crystal & system & method & density of electronic states g(E) within roughly 0.2 eV on either side of the Fermi level [states/eV per atom] \\
\hline
CoCuSi$_{2}$ & thin (010)-oriented layer, around 11 Å in thickness, indices relative to the ordered structure's axes, outermost Cu exchanged for Ag & r²SCAN & 0.417 \\